r²SCAN+rVV10 gives PrTe2Tl (space group R-3m, No. 166) a Bader partial charge averaged over Tl sites of 0.50 e, a Bader partial charge averaged over Pr sites of 1.75 e and a Bader partial charge averaged over Te sites of -1.12 e.
r²SCAN gives CrNb2Pt9 (space group P4/mmm, No. 123) a Bader partial charge averaged over Nb sites of 1.73 e, a Bader partial charge averaged over Cr sites of 1.09 e and a Bader partial charge averaged over Pt sites of -0.51 e.